First-principles data

1. H interstitial near the Si(001) interface with Al₂O₃, 1.5 Å into the amorphous Al2O3 from interface 2, the lower (001) face of Si against Al2O3, bonded to 1 O at charge +1, bonded to 1 Si at charge -1: TASK (remark: one site in one model; shallow levels aren't counted; its depth differs with its charge) energetically favored charge state with EF at the VBM of silicon 1 e, q at EF = E_CBM of Si -1 e
2. non-polar orthorhombic (Pbcn) HfO2 with Yb on 6.25% of the cation sites and compensating vacancies on 1.56% of the O sites, stress-free, one quasi-random Hf30Yb2O63 cell: r²SCAN+rVV10 V per cation 36.16 Å^3